First-principles data

Formula; Symmetry; Case; Functional; Remark; Result
α-cristobalite SiO2(101) with 4.9 F per nm², after adsorbing 3.7 HF per nm²; -; 1.63 nm² cell; r2SCAN+rVV10; a rebuilt layer, which a real surface needn't reach; vacuum level shift relative to the unmodified surface, referenced to the electrostatic potential deep in the slab 0.18 eV
the reaction Ru(hfac)* + O* → Ru(CF3C(O)CC(CF3)O)* + OH* on Ru(0001); -; hfac: hexafluoroacetylacetonate; r2SCAN+rVV10//rev-vdW-DF2; "the same calculation in rev-vdW-DF2 missed its lab check; the barrier may be far too high, as the path may not begin at the reactant's lowest pose"; activation barrier from reactants adsorbed at infinite separation 1.73 eV
In,Nb-codoped polar orthorhombic ZrO2 (Pca2₁) with 3.12% In and 3.12% Nb on the cation sites; -; all stresses relaxed to zero, one SQS model Zr30InNbO64, homogeneous (not domain-wall) switching with polar and spacer layers swapped; r²SCAN; "not checked against measurements; another path to the same state is lower"; ΔE_sw (switching barrier) 67.4 meV per formula unit
the gas-phase dissociation SeCl(SH) → SeCl + SH; -; -; ωB97M-V//ωB97X-D3(BJ); not checked against measurements; bond strength (BDE, 0 K) 2.35 eV
the gas-phase dissociative ionization e⁻ + NbO(OH) → Nb(OH)⁺ + O + 2 e⁻; -; -; ωB97M-V//ωB97X-D3(BJ); not checked against measurements; reaction threshold energy from thermochemistry at 0 K 13.85 eV
clean (100)-oriented TiN surface; -; "MoCl5 adsorbed on a full inhibitor layer of ethanol (bound by EtOH → C2H5O* + ½ H2; 6.7 per nm²), slab cell with a surface area of 1.78 nm²"; r2SCAN+rVV10; the adsorbed precursor is ionized, so this holds only at about one per cell; "nearest-neighbor distance from the molecule's Cl to inhibitor H 2.76 Å; h(Mo) of the precursor above the uppermost heavy atom of the unperturbed layer 3.1 Å; net charge of the adsorbed molecule by Bader charge analysis -0.74 e"
amorphous In-Ga-Zn-O (In:Ga:Zn = 3:1:1); -; "17 O atoms (those within 4 Å of the defect) at an O vacancy holding two H (charge 0; as two H on metals; the missing O was bonded to 2 In and 2 Zn; nearest metals Zn at 1.9 Å, In at 2.2 Å, Zn at 2.5 Å, In at 2.5 Å and Zn at 3.0 Å)"; r²SCAN; "not checked against measurements; a learned potential made the glass"; average defect-induced change in the initial-state O 1s binding energy of the same atoms 0.09 eV
Pt; Fm-3m; sheared along [11-2] on (111), cell otherwise free to relax; GGA-PBEsol; sensitive to the electronic smearing; Cauchy shear stress τ under 10.5% shear deformation 1.25 GPa